Crystal & Symmetry & Method & Remark & Electronic DOS in a window of about ±0.2 eV centered on the Fermi energy [states/eV per atom] & Spin polarization near the Fermi level [%] & Maximum atom-resolved spin moment [μ_B] \\
\hline
K2CrSe2 (potassium chromium selenide) & Ibam, No. 72 & GGA-PBEsol & not the ground state & 0.492 & 100 & 3.451 \\